transition-state theory on r2SCAN+rVV10 run on methylated amorphous SiO2 with 2.8 Si-CH3/nm² and 1.4 OH/nm² (model of SiOCH), hexanethiol adsorbed, slab cell with a surface area of 1.45 nm² (remark: not checked against measurements; one patch of a glass that a learned potential made; the slab may have a lower form) finished: Arrhenius desorption activation energy of the intact molecule at 250 °C = 0.75 eV, log10(ν_des / s⁻¹) for desorption of the intact molecule at 250 °C = 17.7, lg(k_des/s⁻¹), molecular desorption, T = 150 °C = 8.7, lg(k_des/s⁻¹), molecular desorption, T = 250 °C = 10.4, lg(k_des/s⁻¹), molecular desorption, T = 350 °C = 11.6, lg(k_des/s⁻¹), molecular desorption, T = 450 °C = 12.4